First-principles data

As2Se3 in C2/m, Mn interstitial (Mn_i) by r2SCAN+rVV10 with HSE06 band edges (remark: a lower state may be missing; less sure for a partly filled d or f shell; this method missed its lab check) => (+2/-1) defect level above the top of the valence band 0.81 eV, (+2/-1) defect level below the bottom of the conduction band 0.25 eV
wurtzite GaN, Be-P pair (Be_Ga–P_N), in its lowest form at each charge by DD-r2SCAN (remark: not checked against measurements) => (+1/0) defect level above the top of the valence band 0.88 eV, pressure coefficient of the energy separation from the VBM up to the (+1/0) level -6 meV/GPa, pressure coefficient of the energy separation from the (+1/0) level up to the CBM 43 meV/GPa
excess Ir atom in BPSG with B:P:Si = 3:2:14, mean over cells' lowest sites by r2SCAN meta-GGA (remark: not checked against measurements; the glass is a bond-switching model; inside a band) => (+3/+2) defect level above the top of the valence band -0.39 eV
m-ZrO2, Ta-Y pair (Ta_Zr–Y_Zr), in its lowest form at each charge by r2SCAN meta-GGA (remark: its two charges lie on unlike sites or axes; not checked against measurements) => (0/-1) defect level above the top of the valence band 4.04 eV, pressure coefficient of the energy separation from the VBM up to the (0/-1) level 14 meV/GPa, pressure coefficient of the energy separation from the (0/-1) level up to the CBM -13 meV/GPa
an adatom of Sb on free-standing monolayer GaSe by rev-vdW-DF2 (remark: the same atoms are lower as another defect; such values missed their lab check) => (0/-1) defect level above the top of the valence band 1.80 eV, (0/-1) defect level below the bottom of the conduction band 0.06 eV, Fermi-level position of the 0/-1 charge-state transition, with the vacuum level as zero -4.22 eV
HfZrO4 in Pc, C-H pair (C_O–H_i), on the O site with 1 Hf + 2 Zr neighbours at a mean 2.11 Å, net spin 0 μB at charge +1 and 1 μB at charge 0 by HSE06 hybrid DFT (remark: one charge is never the lowest (negative U)) => (+1/0) defect level above the top of the valence band 3.30 eV, (+1/0) defect level below the bottom of the conduction band 2.32 eV
substrate-free 1L 2H-WS2 with one As adatom by dielectric-dependent range-separated hybrid r2SCAN (remark: such values missed their lab check) => (+1/0) defect level above the top of the valence band 0.89 eV, (+1/0) defect level below the bottom of the conduction band 2.04 eV, Fermi-level position of the +1/0 charge-state transition, with the vacuum level as zero -5.54 eV, (0/-1) defect level above the top of the valence band 2.45 eV, (0/-1) defect level below the bottom of the conduction band 0.48 eV, Fermi-level position of the 0/-1 charge-state transition, with the vacuum level as zero -3.98 eV
freestanding hexagonal BN monolayer with one B atom replaced by Ga and one H atom adsorbed next to it by dielectric-dependent range-separated hybrid r2SCAN (remark: such values missed their lab check) => (+1/0) defect level above the top of the valence band 2.20 eV, Fermi-level position of the +1/0 charge-state transition, with the vacuum level as zero -5.64 eV, (0/-1) defect level above the top of the valence band 3.86 eV, Fermi-level position of the 0/-1 charge-state transition, with the vacuum level as zero -3.98 eV
2H-WSe2, H interstitial (H_i), net spin 0 μB at charge +1 and 1 μB at charge 0 by r2SCAN meta-GGA (remark: this method missed its lab check) => (+1/0) defect level above the top of the valence band 0.99 eV, (+1/0) defect level below the bottom of the conduction band 0.09 eV
Sb_Se defect in a free-standing 1T-ZrSe2 monolayer by HSE06 hybrid DFT (remark: such values missed their lab check) => (+2/+1) defect level above the top of the valence band 0.31 eV, (+2/+1) defect level below the bottom of the conduction band 0.90 eV, Fermi-level position of the +2/+1 charge-state transition, with the vacuum level as zero -5.87 eV, (+1/0) defect level above the top of the valence band 0.61 eV, (+1/0) defect level below the bottom of the conduction band 0.60 eV, Fermi-level position of the +1/0 charge-state transition, with the vacuum level as zero -5.57 eV
B-Nb2O5 in C2/c, Re on Nb's site by r2SCAN with HSE06 band edges (remark: spin-orbit coupling matters here, and is left out; less sure for a partly filled d or f shell; a charge may not be stable; the host's gap is unsure) => (+1/0) defect level above the top of the valence band 2.95 eV, (+1/0) defect level below the bottom of the conduction band 1.11 eV, (0/-1) defect level above the top of the valence band 3.04 eV, (0/-1) defect level below the bottom of the conduction band 1.02 eV
θ-Al2O3 in C2/m, Mg on Al's site next to Si on Al's site, in its lowest form at each charge by HSEsol (remark: not checked against measurements) => (+1/0) defect level above the top of the valence band 0.10 eV, pressure coefficient of the energy separation from the VBM up to the (+1/0) level -6 meV/GPa, pressure coefficient of the energy separation from the (+1/0) level up to the CBM 51 meV/GPa
inverse spinel Zn2SnO4 in P4_122, Zr on the Zn site (Zr_Zn), on the 4a site with 6 O neighbours at a mean 2.13 Å by DD-RSH-CAM + a hydrogenic model with r2SCAN's band mass (remark: less sure for a partly filled d or f shell; the host's gap may be too wide) => (+2/+1) defect level above the top of the valence band 4.67 eV, (+2/+1) defect level below the bottom of the conduction band 0.11 eV, (+1/0) defect level above the top of the valence band 4.75 eV, (+1/0) defect level below the bottom of the conduction band 0.03 eV
rock-salt PbSe in Fm-3m, As interstitial (As_i) by r2SCAN+rVV10 with HSE06 band edges (remark: a lower state may be missing; spin-orbit coupling matters here, and is left out; a charge may not be stable; this method missed its lab check) => (+3/+1) defect level above the top of the valence band 0.14 eV, (+3/+1) defect level below the bottom of the conduction band 0.58 eV
substrate-free 1L 2H-MoTe2 with one Br adatom by rev-vdW-DF2 (remark: such values missed their lab check) => (+1/0) defect level above the top of the valence band 0.04 eV, (+1/0) defect level below the bottom of the conduction band 1.07 eV, Fermi-level position of the +1/0 charge-state transition, with the vacuum level as zero -5.04 eV, (0/-1) defect level above the top of the valence band 0.41 eV, (0/-1) defect level below the bottom of the conduction band 0.70 eV, Fermi-level position of the 0/-1 charge-state transition, with the vacuum level as zero -4.67 eV
YAG (Y3Al5O12), Re on the Y site (Re_Y) by DD-RSH-CAM (remark: spin-orbit coupling matters here, and is left out; less sure for a partly filled d or f shell; the host's gap may be too wide) => (0/-1) defect level above the top of the valence band 5.75 eV, (0/-1) defect level below the bottom of the conduction band 2.33 eV, (-1/-2) defect level above the top of the valence band 7.10 eV, (-1/-2) defect level below the bottom of the conduction band 0.98 eV